formula, system, theory, Hirshfeld q_min(Zn) [e], highest q_Hirshfeld among the Zn atoms [e], Hirshfeld q_min(F) [e], highest q_Hirshfeld among the F atoms [e], least positive Hirshfeld spin population of any zinc atom, highest Hirshfeld atomic spin density on any Zn atom
gaseous [(ZnF2)2]⁻, "doublet, rearranged, anion of: zinc difluoride dimer", ωB97X-D3(BJ), 0.13, 0.47, -0.46, -0.38, 0.01, 0.89